compound, symmetry, system, method, surface formation energy [J m-2]
(0 0 1)-oriented Au2Cu3Al2 surface, C2/m, film 6.3 angstroms in thickness, r²SCAN, 1.2